{"formula": "Sn2Y", "sg": "#63", "xc": "PBE", "average volume per atom [Å^3/atom]": 26.6}
{"formula": "Ni3Sb2Se2", "sg": "#164", "xc": "r²SCAN", "average volume per atom [Å^3/atom]": 18.0}
{"formula": "CuHfLi2", "sg": "#129", "xc": "r²SCAN", "average volume per atom [Å^3/atom]": 17.9}
{"formula": "CN2Th3", "sg": "#164", "xc": "r²SCAN", "average volume per atom [Å^3/atom]": 18.0}
{"formula": "MnSbTa", "sg": "#216", "xc": "r²SCAN", "average volume per atom [Å^3/atom]": 18.4}
{"formula": "Ca2Ge4Mg4Y", "sg": "#71", "xc": "r²SCAN", "average volume per atom [Å^3/atom]": 22.0}
{"formula": "AlC2LiO6", "sg": "#148", "xc": "r²SCAN", "average volume per atom [Å^3/atom]": 8.7}
{"formula": "GdB2C2", "sg": "P4/mbm", "xc": "r²SCAN", "average volume per atom [Å^3/atom]": 10.5}